DFT results

1. CrAu₅ (Cm): r²SCAN net moment 0.00 μB per atom
2. CaCoZn (Cm): r²SCAN net moment 0.45 μB per atom
3. Li₂YZrF₈ (I-4): r²SCAN net moment 0.08 μB per atom
4. Y3FeTe (P21/m): r2SCAN+rVV10 net moment 0.00 μB per atom
5. NaCa₂OsO₆ (P2₁/c): r²SCAN net moment 0.10 μB per atom
6. BaMnPF (P4/nmm): r²SCAN net moment 0.00 μB per atom
7. CoU₂O₆ (P321): r2SCAN+U net moment 0.11 μB per atom
8. Mg2Ir3Zn (P63/mmc): r²SCAN net moment 0.00 μB per atom
9. Zr₃VZn₈ (R3m): r²SCAN net moment 0.11 μB per atom
10. La₁₂GeSi₆ (Im-3): r²SCAN net moment 0.00 μB per atom
11. CrVO₃ (C2): r2SCAN+U net moment 0.00 μB per atom
12. V₂Mn (I4/mmm): r²SCAN net moment 0.00 μB per atom
13. La₅Np₂S₁₂ (C2/m): r2SCAN+rVV10 net moment 0.26 μB per atom
14. Cs₂Li₂RhO₄ (Immm): r²SCAN net moment 0.00 μB per atom
15. CoNi₄ (R-3m): r²SCAN net moment 0.96 μB per atom
16. KPtUS₃ (Cmcm): r²SCAN net moment 0.00 μB per atom
17. LaCr(AsO₄)₂ (P-3m1): r2SCAN+U net moment 0.00 μB per atom
18. TiNbPt₂ (Cmmm): r²SCAN net moment 0.00 μB per atom
19. MnTe₂ (R-3m): r2SCAN+rVV10 net moment 0.00 μB per atom
20. Zr₂O₃ (Pnma): r²SCAN net moment 0.00 μB per atom
21. MgTi₂VO₆ (R3): r2SCAN+U net moment 0.00 μB per atom
22. Sr₂CeTi₂O₇ (I4/mmm): r2SCAN+U net moment 0.00 μB per atom
23. NiReF₆ (P-1): r2SCAN+U+rVV10 net moment 0.00 μB per atom
24. CsMgTiF6 (Imma): r2SCAN+U net moment 0.11 μB per atom